Calculated properties

When CaZn2Bi2 (C2/m) is calculated with HSE12s, the calculated energy gap is 0.00 eV.